Simulation summary

Formula & Symmetry & System & Method & E$_{surf}$ [J/m²] \\
\hline
tetragonal La$_2$Rh$_3$PdGe$_4$ & P$\bar{4}$m2 & (102) surface & r2SCAN meta-GGA & 1.12 \\